Computed values

r2SCAN meta-GGA gives Au2Ag3NiIn2 [Amm2] (at the lattice parameters of Au2Cu3NiIn2) a density of states within about 0.2 eV of the Fermi level of 0.315 states/eV per atom.

HSE06 hybrid DFT gives Mg2In3MnS8 [R-3m] (under an applied pressure of 1.5 GPa) a net moment of 0.29 μB/atom.